Calculated properties

Crystal	Case	Method	Remark	Cross section at the 1st of 2 maxima in the O K-edge NEXAFS spectrum [Mb]	Absolute height of the 2nd of 2 peaks in the oxygen K-edge absorption spectrum [Mb]
amorphous-phase InGaZnO₄	mean spectrum of 8 random O atoms, defect-free quenched configuration #3, spectral broadening 1 eV, measured ZnO peak used as the energy calibration standard	r2SCAN with half a core hole	not checked against measurements; a learned potential made the glass	0.98	0.95